Compound, Case, Method, Remark, Shortest bond length Hf-O [Å], Longest bond length Hf-O [Å], Bond length Hf-Cl (to the adsorbate) [Å]
hydroxylated monoclinic HfO2 (001) facet with 7.6 μ-OH groups per nm², "surface Hf atom (bonded to 6 O, and to Cl of the adsorbate; 1.1 Å below the adsorbate-free surface's top heavy atom) beside the adsorbed product of the step O-H* + HfCl4 → O-HfCl3* + HCl, coverage 0.95 × 10¹⁴ cm⁻²", r2SCAN+rVV10, the product may have lower forms, 1.99, 2.29, 2.87